Simulation summary

At the SevenNet-0+D3(BJ) (machine-learned potential) level, Fe2RuOsP8 (C2/m) (+1% uniaxial strain along [001]) (remark: without LO-TO splitting) shows a highest-frequency Γ mode without LO–TO splitting of 425 cm^-1.
According to r2SCAN+rVV10, InGeCrF6 (P3) (remark: doubtful) has a lowest ω_opt(Γ) (< 0 if imaginary) of 56.78 cm^-1.
According to N12-SX, ordered HgIn0.5Al0.5I2 (P1) (+0.75% biaxial strain in the (001) plane) has a calculated band gap of 2.10 eV.
When unstrained MoCaO4 (powellite, tetragonal, I41/a) is measured, the refractive index is 1.974 (at 589 nm). At the PBEsol level, scheelite-type MoCaO4 (I41/a) (+3% biaxial strain in the (110) plane, other dimensions held) shows a lowest ω_opt(Γ) (< 0 if imaginary) of 101.7 cm^-1, a mean clamped-ion dielectric constant of 3.892 and a mean long-wavelength refractive index of 1.973.
According to PBEsol, GaAlBaSe4 (Ama2) (+3% uniaxial strain along [001]) has a volume per atom of 28.5 Å^3/atom.
At the HSE06 level, ZnCu2SiS2Se2 (Fmm2) (-1% biaxial strain in the (001) plane) shows a longest Zn–X distance (X = first-shell neighbor) of 2.453 Å and a relative change in the (001) interplanar spacing of 1.152 %.
According to HSE06, Sr2HFCl2 (P-4m2) (remark: doubtful) has a hole eff. mass (directional harmonic avg.) of 2.362 m_0.
According to rev-vdW-DF2, GaAl2Ge (R3m) has a density of electronic states g(E) within roughly 0.2 eV on either side of the Fermi level of 0.285 states/eV per atom and a mean carrier speed at the Fermi energy of 9.935 10⁵ m/s.